formula, space group, functional, formation energy [eV/atom]
Cd₃ZnS₄, P4̄3m, r2SCAN meta-GGA, -0.86
Cd₂Al₂Se₅, P3̄m1, DFT-LDA, -0.65